Simulation summary

| Formula | Space group | Case | Functional | Remark | Result |
|---|---|---|---|---|---|
| Sc6N5 | C2/m | - | PBEsol | - | elastic Debye temperature θD 812.2 K |
| cadmium oxide (CdO) | P6_3/mmc | (0001) face, film 4.7 angstroms in thickness | HSE06 | - | mean NN distance 2.227 Å; film thickness measured between the outermost atomic centers 2.383 Å; shortest interatomic distance d_min 2.227 Å |
| CsCl-type IrAl | - | Co_Ir center, sublattice concentration 1/16 | PET-OMat-S (machine-learned potential) | - | substitution energy E_sub 0.66 eV |
| CaIn2PbCl6 | R3 | In_i⁰ center, 30-atom supercell, referenced to the pure elements | HSE06 | doubtful: it includes the strain energy of another functional's geometry | formation energy E_f 1.39 eV |